Calculations on YSc2O4 (yttrium scandium oxide) (Cmcm) with r2SCAN meta-GGA yield a magnetic moment of 0.0 μB per atom.